Calculated properties

Compound	Symmetry	Functional	Enthalpy of formation [eV atom⁻¹]	lab value
cadmium gallate spinel	-	HSE	-1.7	formation enthalpy -1355 kJ/mol (298 K)
Nb3Co2Au3	P4mm	r²SCAN	-0.1	-